compound  space group  case  functional  remark  result
RuRh2Co  P4/mmm  (110) surface plane, thickness t = 3.7 Å  HISS  doubtful: the run may have ended in a false, metastable or unconverged electronic or spin state  density of states within about 0.2 eV of the Fermi level 0.289 states/eV per atom; spin polarisation near the Fermi level -12.01 %; largest spin moment on one atom 2.496 μB
SrAuBi  F-43m  -  HSE06 hybrid DFT  -  density of states within about 0.2 eV of the Fermi level 0.033 states/eV per atom